Computed values

GaN, Zn_{Ga}-Zn_{Ga} complex, charge 0, spin 1, about Cs symmetry, nucleus: Ga with 4 N at 1.92 to 1.96 Å, 3.83 Å from the atom with the most spin by HSE06 (remark: probably depends on the cell's size; the isotropic part lacks core polarization) -> ⁶⁹Ga isotropic hyperfine coupling -38.8 MHz, ⁶⁹Ga anisotropic hyperfine parameter b (A∥ = a + 2b) 0.93 MHz